amorphous As43Te57 was studied in r2SCAN+rVV10 (remark: a learned potential made the glass), where its mass density equals 5.391 g/cm3, its Young's modulus E equals 19.927 GPa, its average coordination number Z equals 2.480, its mean nearest-neighbour bond distance equals 2.650 Å and its formation energy per atom (E_form) equals 0.118 eV atom⁻¹. a-(SiO2)0.751(P2O5)0.156(MgO)0.092 was studied in r2SCAN+rVV10 (remark: a learned potential made the glass), where its mass density equals 2.330 g/cm3, its Young's modulus E equals 61.984 GPa, its average coordination number of the cations equals 4.052, its mean nearest-neighbour bond distance equals 1.631 Å and its formation energy per atom (E_form) equals -2.761 eV atom⁻¹. a-(HfO2)0.89(MgO)0.11 was studied in r2SCAN+rVV10 (remark: a learned potential made the glass), where its mass density equals 9.162 g/cm3, its Young's modulus E equals 161.712 GPa, its average coordination number of the cations equals 6.378, its mean nearest-neighbour bond distance equals 2.107 Å and its formation energy per atom (E_form) equals -3.673 eV atom⁻¹. amorphous Fe65Zr12Co5P18 alloy was studied in DFT (r2SCAN) (remark: a learned potential made the glass), where its mass density equals 7.08 g/cm3. amorphous Al55Ca26Si19 oxide was studied in r2SCAN+rVV10 (remark: a learned potential made the glass), where its mass density equals 2.90 g/cm3. Within r2SCAN+rVV10, a-(Ta2O5)0.613(HfO2)0.319(La2O3)0.067 (remark: a learned potential made the glass) is found to have a mass density of 7.72 g/cm3. Within r2SCAN+rVV10, a-(SnO2)0.684(In2O3)0.171(Ga2O3)0.145 (remark: a learned potential made the glass) is found to have a mass density of 6.42 g/cm3. Within r2SCAN+rVV10, a-(HfO2)0.613(Sc2O3)0.156(SiO2)0.127(ZrO2)0.104 (remark: a learned potential made the glass) is found to have a mass density of 6.847 g/cm3, a Young's modulus E of 128.099 GPa, an average coordination number of the cations of 5.944, a mean nearest-neighbour bond distance of 2.068 Å and a formation energy per atom (E_form) of -3.632 eV atom⁻¹.